Calculated properties

formula	space group	system	method	specific surface energy [J m⁻²]
(110)-oriented CoMoTaTi surface	F$\bar{4}$3m	4.3-Å-thick slab	SevenNet-0 (machine-learned potential)	2.1